Computed values

compound & symmetry & case & theory & remark & calculated VBM–CBM gap [eV] & measured \\
\hline
GaAs & F-43m & on the lattice of GaP & PBEsol0 & - & 2.46 & unstrained GaAs (F-43m): band gap 1.4 eV (300 K) \\
cubic GeTe & - & - & DFT (r2SCAN) & doubtful: the gap is so narrow that the bands may be crossed or inverted & 0.05 & GeTe (amorphous): optical gap 0.7 eV (amorphous) \\
InS & - & nanosheet, uniaxial strain ε$_{yy}$ = +1.6%, y in-plane and ⊥ shortest lattice vector & HSE06+D3(BJ)-ATM & - & 2.73 & - \\
NaMgAs & P4/nmm, no. 129 & - & revPBE+D3(BJ) & - & 1.37 & - \\